Simulation summary

crystal  system  theory  remark  energy change on moving the solute from a substitutional site in bulk W to the most stable segregation site [eV]
Si at the bcc W Σ11 (332)[1-10] symmetric tilt boundary  one solute atom per 0.94 nm²  RPBE  the same calculation in r2SCAN missed its lab check  -1.16